Computed values

Formula	Symmetry	Functional	Magnetisation μ_0M [T]
RbPuGeS4	P-1	r2SCAN+rVV10	0.31